Calculated properties

At the LCBOP (force field) level, C [R-3m] (started as R-3m (form 2)) (remark: doubtful: it includes the strain energy of another functional's geometry) shows an E − E(diamond structure) of -23.12 meV atom⁻¹. At the PET-MAD-S 1.6 (machine-learned potential) level, AsFNNa [R3m, #160] shows a formation energy from the elements of -1.01 eV/atom.